Task: estimate the PBE+D3 result for ferroelectric sodium nitrite (uniaxial [010] strain of +2%).
Answer: E_strained − E_unstrained 0.772 meV per atom and uniaxial stress (tension positive) 1.041 GPa

Task: estimate the r2SCAN meta-GGA result for zeta′-SnAu5 (under biaxial strain of +0.8% in the (10-10) plane) (remark: doubtful).
Answer: E_strained − E_unstrained 0.681 meV per atom

Q: What does PET-MAD-S 1.6+D3(BJ) (machine-learned potential) give for Na3Li3Cl4I2 [P2/m] (+3% biaxial strain in the (100) plane)?
A: The E_strained − E_unstrained is 6.021 meV per atom and the average in-plane stress (σxx + σyy)/2 (tensile > 0) is 1.362 GPa.

Task: estimate the rigid-ion Morse (force field) result for tetragonal perovskite SZO (under biaxial strain of +2.4% in the (001) plane).
Answer: E_strained − E_unstrained 15.99 meV per atom and average in-plane stress (σxx + σyy)/2 (tensile > 0) 7.223 GPa

Q: What does GGA-PBE give for L12 Pd3Sn [Pm-3m] (+1% uniaxial strain along [111], other dimensions held)?
A: The E_strained − E_unstrained is 1.186 meV per atom and the uniaxial stress (tension positive) is 2.259 GPa.

Task: estimate the PET-OMat-S (machine-learned potential) result for Zn2CdMgO4 [Pm] (under biaxial strain of +2% in the (100) plane).
Answer: E_strained − E_unstrained 2.963 meV per atom and average in-plane stress (σxx + σyy)/2 (tensile > 0) 1.679 GPa

Task: estimate the GFN1-xTB (tight binding) result for Si3Ge2Sn [P3m1] (+2.4% biaxial strain in the (0001) plane).
Answer: E_strained − E_unstrained 11.03 meV per atom and average in-plane stress (σxx + σyy)/2 (tensile > 0) 2.875 GPa

Q: What does SevenNet-l3i5 (machine-learned potential) give for Cd2PbS3 [Cc] (uniaxial [010] strain of -3.6%)?
A: The E_strained − E_unstrained is 1.136 meV per atom and the uniaxial stress (tension positive) is -0.306 GPa.

Q: What does revPBE give for RbAuO2 [Cmcm] (+2.4% biaxial strain in the (001) plane)?
A: The E_strained − E_unstrained is 4.058 meV per atom and the average in-plane stress (σxx + σyy)/2 (tensile > 0) is 1.027 GPa.

Task: estimate the GGA-PBEsol result for Al2Ga2PSb3 [Pm] (under biaxial strain of +1.5% in the (001) plane).
Answer: E_strained − E_unstrained 4.220 meV per atom and average in-plane stress (σxx + σyy)/2 (tensile > 0) 1.680 GPa

Q: What does GGA-PBE give for Sn4PbTe5 [I4/mmm] (under uniaxial strain of +3% in the [100] direction, other dimensions fixed)?
A: The E_strained − E_unstrained is 6.639 meV per atom and the uniaxial stress (tension positive) is 2.025 GPa.

Q: What does DFT-LDA give for Si2GeO6 [C222] (-1% biaxial strain in the (001) plane)?
A: The E_strained − E_unstrained is 1.115 meV per atom and the average in-plane stress (σxx + σyy)/2 (tensile > 0) is -1.115 GPa.